* exchange reaction WOF4(g) + AlI3(g) → WOF3I(g) + AlFI2(g): ωB97X-D3(BJ) W-I distance (new bond in the first product) 2.61 Å, W-I Mayer bond order (new bond in the first product) 1.15, Hirshfeld charge on the W in the first product 0.86 e, Al-F distance (new bond in the second product) 1.64 Å, Al-F Mayer bond order (new bond in the second product) 1.14, Hirshfeld charge on the Al in the second product 0.50 e